Q: What does harmonic transition-state theory on rev-vdW-DF2 give for the reaction Ru(dmbd)(CO)3* → Ru(dmbd)(CO)2* + CO* on Ru(0001) precovered with 7.5 O per nm² (1.59 nm² cell, dmbd: 2,3-dimethylbutadiene) (remark: this method missed its lab check on clean surfaces' barriers; may be too fast, as any rise to the separated fragments isn't counted)?
A: The log10 of the reaction probability per collision from the gas (300 °C, if the layer doesn't block it) is 0.0.

Task: estimate the harmonic transition-state theory on r2SCAN+rVV10//rev-vdW-DF2 result for the reaction Rh(acac)(cod)* → Rh(CH3C(O)CHC(CH2)O)(cod)* + H* on Rh(111) precovered with 3.8 NH per nm² (1.57 nm² cell, acac: acetylacetonate, cod: 1,5-cyclooctadiene) (remark: the same calculation in rev-vdW-DF2 missed its lab check on clean surfaces' barriers; the barrier may be too high, as the path starts above the reactants' lowest state; any barrier to entering the layer is left out; the slab's lower magnetic state isn't used; may be too fast, as any rise to the separated fragments isn't counted).
Answer: log10 of the reaction probability per collision from the gas (300 °C, if the layer doesn't block it) 0.0

Task: estimate the harmonic transition-state theory on rev-vdW-DF2 result for the reaction Mo(CH2CHCH2)Cp(CO)2* → Mo(CH2CHCH2)(CO)2* + (Cp)* on Mo(110) precovered with 1.7 CH2CHCH2 per nm² (1.75 nm² cell) (remark: this method missed its lab check on clean surfaces' barriers; a lower path may have been missed; only an estimate, as no saddle converged; may be too fast, as any rise to the separated fragments isn't counted; DFT didn't follow the whole path).
Answer: log10 of the reaction probability per collision from the gas (300 °C, if the layer doesn't block it) 0.0

Q: What does harmonic transition-state theory on optB88-vdW//rev-vdW-DF2 give for the CuAl2(001) surface reaction AlCl3* → AlCl2* + Cl* (θ phase, Al-terminated slab, 21.9 at./nm² of preadsorbed Cu) (1.46 nm² cell) (remark: the same calculation in rev-vdW-DF2 missed its lab check on clean surfaces' barriers; the layer has a lower arrangement that the search missed; the barrier may be too high, as the path starts above the reactants' lowest state; the saddle has no imaginary mode on a rigid slab; the surface itself rearranges; counts from the reactant's rearranged layer; the top may be too high, as its layer is in a higher form than the reactant's; the layer is metastable; the saddle is mainly another motion than the bond's breaking; may be too fast, as any rise to the separated fragments isn't counted)?
A: The log10 of the reaction probability per collision from the gas (300 °C) is 0.0.

Task: estimate the harmonic transition-state theory on RPBE//rev-vdW-DF2 result for the reaction Ir(EtCp)(cod)* → Ir(cyclo[CCH2CH2CHCHCH2CH2CH])(EtCp)* + H* on Ir(111) precovered with 5.6 NH per nm² (1.61 nm² cell, cod: 1,5-cyclooctadiene) (remark: the layer has a lower arrangement that the search missed; the layer rearranges into a higher form than its reference, and a lower one may exist; the search may have missed a lower arrangement of the layer; any barrier to entering the layer is left out; may be too fast, as any rise to the separated fragments isn't counted).
Answer: log10 of the reaction probability per collision from the gas (300 °C, if the layer doesn't block it) -25.9